Computed values

1. Ti5TaO10 (space group Amm2): MACE-MPA-0 (machine-learned potential) (remark: without LO-TO splitting) highest-frequency Γ mode without LO–TO splitting 581 cm-1
2. B$_2$NAs (space group P$\bar{6}$m2): r2SCAN+rVV10 atomic volume 13.5 Å3/atom
3. GaAl2PAs2 (space group P3m1), +2.25% biaxial strain in the (0001) plane, other dimensions held: WC computed lowest direct band-gap energy E$_{dir}$ 0.669 eV
4. Co$_3$Ir (space group P4/mmm), lattice parameters set to Co$_3$Cu values: DFT-PBEsol DOS within ~0.2 eV of E$_F$ 1.316 states/eV per atom, average band velocity magnitude at E$_F$ 3.059 10⁵ m/s, spin polarization near E$_F$ -17.04 %, maximum local spin moment 1.559 μ_B, directionally averaged bare plasma frequency 6.705 eV, ab-plane unscreened plasma frequency 7.019 eV
5. InGa$_2$AlSb$_4$ (space group R3m), ε$_{biax}$ = +2% in the (11$\bar{2}$0) plane: DFT-PBE unit-cell parameter a 4.530 Å, c-axis lattice parameter 44.71 Å, mass per unit volume 4.893 g/cm3, average distance from each atom to its closest neighbor 2.743 Å, minimum first-shell coordination distance d$_{min}$ of Al 2.735 Å, longest Al bond length in the first coordination shell 2.764 Å
6. CdS (cadmium monosulfide) (space group F$\bar{4}$3m), lattice parameters set to CdSe values: hybrid DFT (HSE06) computed lowest direct band-gap energy E$_{dir}$ 1.386 eV; vs experiment: unstrained CdS (zincblende, F-43m): band gap = 2.4 eV (300 K, direct)
7. LuScSi$_2$O$_7$ (space group C2), ε$_{biax}$ = +2.4% in the (100) plane: DFT-PBE (remark: doubtful) directionally averaged hole effective mass (harmonic mean) 3.056 m_e
8. Na$_7$LiB$_4$O$_{10}$ (space group P1), ε$_{biax}$ = -1% in the (001) plane: DFT-PBE (remark: doubtful) directionally averaged hole effective mass (harmonic mean) 8.634 m_e
9. LiYPCl (space group R3m), ε$_{biax}$ = +1.5% in the (0001) plane: PBE+D3(BJ) unit-cell parameter a 4.004 Å, c-axis lattice parameter 18.71 Å, mass per unit volume 3.112 g/cm3, average distance from each atom to its closest neighbor 2.663 Å, minimum first-shell coordination distance d$_{min}$ of Li 2.541 Å, longest Li bond length in the first coordination shell 2.541 Å
10. FePt$_2$Ni (space group P4/mmm): RPBE heat of formation -0.21 eV per atom
11. B-ditantalum pentoxide, ε$_{biax}$ = +2.4% in the (001) plane: DFT-PBEsol strain energy E$_s$ 10.92 meV per atom, mean in-plane stress σ$_∥$ (positive = tensile) 6.275 GPa
12. Ge2TiSbTe5 (space group P3m1), -1% uniaxial strain along [11-20]: rev-vdW-DF2 (remark: doubtful) DOS within ~0.2 eV of E$_F$ 0.390 states/eV per atom, spin polarization near E$_F$ 73.43 %
13. ZrWC (space group Ima2): DFT-PBEsol computed electronic band gap 0.00 eV
14. HgZn$_7$Se$_4$S$_4$ (space group Pm): Stillinger-Weber (force field) atomic volume 22.1 Å3/atom
15. SnGeO4 (space group Cmmm), -0.75% biaxial strain in the (001) plane: DFT-PBEsol longest O bond length in the first coordination shell 2.063 Å, out-of-plane strain ε$_⊥$ for the (001) orientation 0.540 %
16. TiTaNb2Co4 (space group Amm2), +1.6% uniaxial strain along [001], other dimensions held: DFT-PBEsol average distance from each atom to its closest neighbor 2.527 Å, minimum first-shell coordination distance d$_{min}$ of Ti 2.500 Å, longest Ti bond length in the first coordination shell 2.878 Å
17. ScPb2TaO6 (space group Amm2), +3.6% biaxial strain in the (010) plane, other dimensions held: DFT-PBEsol lowest ω$_{opt}$(Γ) (< 0 if imaginary) 42.68 cm-1
18. Pd2Si (space group P63/mmc): DFT (r2SCAN) DOS within ~0.2 eV of E$_F$ 0.420 states/eV per atom
19. monoclinic HfO2 (space group P21/c), -1% biaxial strain in the (100) plane: DFT-PBEsol electron effective mass 1.36 m_e
20. CaHfNi$_4$Si$_4$ (space group C2/m), +2% [100] uniaxial strain: DFT-PBE DOS within ~0.2 eV of E$_F$ 0.650 states/eV per atom
21. LiBi (space group P4/mmm), +2.4% uniaxial strain along [100]: MACE-MPA-0 (machine-learned potential) lowest ω$_{opt}$(Γ) (< 0 if imaginary) 162.4 cm-1
22. CdPSe$_3$, 2D sheet, strained +2% along both in-plane axes: HSE06@PBE computed electronic band gap 2.14 eV
23. In$_3$PAs$_2$ (space group Pmm2), +2% biaxial strain parallel to (001), zero out-of-plane strain: DFT (r2SCAN) average distance from each atom to its closest neighbor 2.632 Å, minimum first-shell coordination distance d$_{min}$ of P 2.603 Å, longest P bond length in the first coordination shell 2.617 Å
24. H$_2$ZnSO$_5$ (space group P$\bar{1}$), ε$_{biax}$ = -1.2% in the (100) plane: DFT (r2SCAN) longest Zn bond length in the first coordination shell 2.204 Å, out-of-plane strain ε$_⊥$ for the (100) orientation 0.912 %
25. ZnSnO$_2$ (space group P4mm): PBE+D3(BJ) static relative permittivity 13.0
26. Ag2InVF7 (space group Imma): DFT (r2SCAN) maximum local spin moment 2.490 μ_B
27. Ga8TeSe7 (space group P3m1), +1.5% uniaxial strain along [11-20]: PBE+D3(BJ) atomic volume 25.4 Å3/atom
28. BeO (beryllium monoxide) (space group F$\bar{4}$3m): SevenNet-0+D3(BJ) (machine-learned potential) Voigt–Reuss–Hill shear modulus 143.6 GPa, aggregate Young's modulus Y (VRH) 357.2 GPa, second-order elastic constant C$_{11}$ 351.8 GPa, second-order elastic constant C$_{12}$ 172.2 GPa, second-order elastic constant C$_{44}$ 196.8 GPa; vs experiment: BeO (P63mc): Young's modulus = 400 GPa (ceramic, hot-pressed); BeO (bromellite, P63mc): shear modulus = 161.8 GPa (ultrasonic)
29. rhombohedral InBiC3N6 (space group No. 161): DFT (LDA) (remark: doubtful: it includes the strain energy of another functional's geometry) heat of formation -0.02 eV per atom
30. La$_2$RuAlO$_6$ (space group Fm$\bar{3}$m): MACE-MPA-0 (machine-learned potential) (remark: without LO-TO splitting) highest-frequency Γ mode without LO–TO splitting 712 cm-1
31. BaB2ZrO6 (space group R-3), +1% biaxial strain in the (0001) plane: DFT-PBEsol strain energy E$_s$ 1.627 meV per atom, mean in-plane stress σ$_∥$ (positive = tensile) 2.137 GPa
32. GeSiO$_4$ (space group P2$_1$), +3% [100] uniaxial strain: SevenNet-l3i5 (machine-learned potential) atomic volume 16.0 Å3/atom